Computed values

With DFT (r2SCAN), we obtain for GaPtBa2 (Amm2, #38) a theoretical E_gap of 0.00 eV.

Calculations on Be2CuBS4 (Pmc21, #26) with hybrid DFT (HSE06) yield a theoretical E_gap of 3.73 eV.

Calculations on SrZn2O3 (Cmc21) with hybrid DFT (HSE06) yield a theoretical E_gap of 3.31 eV.

With r2SCAN+rVV10, we obtain for Mg2Rb3H7 (I4/mmm, #139) a theoretical E_gap of 3.87 eV.

As measured, GeS (orthorhombic) has a band gap of 1.6 eV (indirect). Calculations on germanium(II) sulfide (Cmc21, #36) with hybrid DFT (HSE06) yield a theoretical E_gap of 1.11 eV.

Calculations on Al9BAsN9 (P3m1, #156) with r2SCAN+rVV10 yield a theoretical E_gap of 0.86 eV.

Calculations on Mg2CaSbN (P4/mmm, #123) with DD-r2SCANH with spin-orbit coupling yield a theoretical E_gap of 0.61 eV.

Calculations on BaAu2S4O16 (C2/m, #12) with r2SCAN+rVV10 yield a theoretical E_gap of 2.28 eV.

Calculations on ThCaP2 (R-3m, #166) with r2SCAN+rVV10 yield a theoretical E_gap of 0.66 eV.

With DFT (r2SCAN), we obtain for Zn2Be3SiP2 (Imm2, #44) a theoretical E_gap of 0.00 eV.

Calculations on HgAl2S4 (I-4) with an optimally tuned hybrid with spin-orbit coupling yield a theoretical E_gap of 3.79 eV.

Calculations on Na4ZnPCl3 (P4/nmm) with r2SCAN+rVV10 yield a theoretical E_gap of 1.45 eV.